Simulation summary

- Ba2Ag2TiSe4S in Cm: PET-OMAD-S (machine-learned potential) (remark: without LO-TO splitting) top zone-centre optical mode 243 cm^-1
- Mg4ZnTe5 in R-3m: PET-MAD-S 1.6 (machine-learned potential) (remark: without LO-TO splitting) top zone-centre optical mode 272 cm^-1